Simulation summary

Calculations on Na3Pd2Sb (Amm2) with r²SCAN yield a cell volume per atom of 21.7 Å3/atom.

With r2SCAN+D4, we obtain for TaXeF7 (P21) a formation energy per atom of -2.53 eV per atom.

With PBEsol, we obtain for monoclinic LiAc₂TaO₆ (P2₁/c, monoclinic) a calculated density of 9.27 g cm⁻³.

Calculations on UTc2Al (Fm-3m) with PBE yield a net spin moment of 0.00 μB/atom.

With PBEsol+U+V, we obtain for tetragonal La₂Co₂O₃Se₂ (I4/mmm, tetragonal) (element: Co) an average Hubbard interaction ⟨U⟩ by the linear-response (LR) method of 6.72 eV, a metal–ligand Hubbard ⟨V⟩ (LR) of 0.40 eV and a d-orbital contribution to the valence band maximum from PBEsol+U+V of 4 %.

With r²SCAN, we obtain for NiTi5N3 (P4/mmm) a net spin moment of 0.27 μB/atom.

With PBE, we obtain for BaGeN2 (Cmce) a net spin moment of 0.00 μB/atom.

Calculations on AgAuF4 (I4/mcm) with HSE06 yield a computed minimum vertical gap between the valence and conduction bands of 2.61 eV.